surface-hydroxylated (0001) α-Al2O3 (areal density of bridging OH = 15.3 nm⁻²), surface O atom (bonded to H and 2 Al, and to Al of the adsorbate; donating 2 H bonds to O; level with the adsorbate-free surface's top heavy atom; one of 3 alike) beside intact adsorbed AlI3, adsorption density 0.73 nm⁻²; r2SCAN on r2SCAN+rVV10 geometries; Bader effective charge of oxygen in the ground state: -1.56 e; net Bader charge of the core-ionized oxygen atom, core-hole charge included: -0.99 e; range of initial-state O 1s core-level shifts among like atoms (max − min): 0.09 eV
hydroxylated anatase TiO2(001) surface (4.7 terminal OH/nm²), surface O atom (bonded to 2 Ti, and to Ti of the adsorbate; 1.0 Å below the adsorbate-free surface's top heavy atom) beside the adsorbed product of the step O-Ti(OMe)3* + H2O → O-Ti(OH)(OMe)2* + MeOH (earlier: Ti(OMe)4 monomer binds at O-H and loses OMe as MeOH), adsorption density 0.78 nm⁻²; r2SCAN on r2SCAN+rVV10 geometries (remark: the real surface's full reconstruction is left out; the product may have lower forms); Bader effective charge of oxygen in the ground state: -1.18 e; net Bader charge of the core-ionized oxygen atom, core-hole charge included: -0.76 e